Calculated properties

Crystal	Case	Method	Remark	Most stable charge state over the full EF range of the a-InGaZnO₄ bandgap [e]
oxygen vacancy (V_O) close to the interface between amorphous SiO₂ and amorphous InGaZnO₄ (model 2)	2.1 Å into the a-InGaZnO₄ from interface 2	HISS	one site in one model; shallow levels aren't counted; a lower structure may be missing	2
W_Ga defect near the interface between amorphous Al₂O₃ and the amorphous InGaZnO₄ beneath it	0.5 Å into the a-InGaZnO₄ from interface 1	HSE06	one site in one model; shallow levels aren't counted; includes a wider rearrangement of the stack	3